First-principles data

| Compound | Symmetry | System | Functional | Remark | Result | experiment |
|---|---|---|---|---|---|---|
| AuPd4 | R-3m | - | GGA-PBE | - | density of states within about 0.2 eV of the Fermi level 1.762 states/eV per atom | - |
| FeRbTe2 | C2/c, no. 15 | - | PET-OMat-S (machine-learned potential) | without LO-TO splitting | highest zone-center phonon 242 cm-1 | - |
| WMo3SeTe7 | Pm | - | MS2 | doubtful: it includes the strain energy of another functional's geometry | formation energy -0.29 eV/atom | - |
| Al2N6Sc3Y | Cm, no. 8 | - | PET-OMAD-S (machine-learned potential) | - | lowest optical phonon at the zone centre (negative if imaginary) 122.7 cm⁻¹ | - |
| Al3Cu2Ga3 | P-4m2, no. 115 | at 20 GPa | GGA-PBEsol | - | change in volume -13.71 % | - |
| BaMn4NbO8 | P4/m, no. 83 | - | PBE+U | - | formation energy -2.12 eV/atom | - |
| GeSe | - | sheet, +1.5% biaxial strain in its plane | GGA-PBEsol | - | energy relative to the unstrained cell 3.228 meV/atom; mean in-plane stress, positive in tension 0.962 N/m | - |
| InPd | Pm-3m, no. 221 | +3% biaxial strain in the (001) plane, other dimensions held | PET-MAD-S 1.6 (machine-learned potential) | - | lowest optical phonon at the zone centre (negative if imaginary) 108.5 cm⁻¹ | - |
| AuITe2 | Pmma, no. 51 | +3% biaxial strain in the (010) plane | PBE+D3 | - | energy relative to the unstrained cell 9.316 meV/atom; mean in-plane stress, positive in tension 1.552 GPa | - |
| GeO8SnTi2 | P3, no. 143 | at 3 GPa | rigid-ion Morse (force field) | doubtful: it relaxed to a cell whose proportions differ from the given one's by over 8% | volume 21.7 Å³/atom | - |
| BiLa | Fm-3m, no. 225 | - | GGA-PBE | - | density 7.838 g/cm³; mean distance to the nearest neighbour 3.328 Å; lattice constant a 6.656 Å; mean distance from the Bi site to its 6 nearest neighbours 3.328 Å | a = 6.58 Å (NaCl type) |
| BiO4Ta | I41/a, no. 88 | - | GGA-PBEsol | - | density 9.539 g/cm³; mean distance to the nearest neighbour 1.973 Å; lattice constant a 5.311 Å; lattice constant c 11.20 Å; shortest distance from Bi to another atom 2.423 Å | BiO4Ta (phase not stated): density = 9.149 g/cm³ (from XRD lattice parameters) |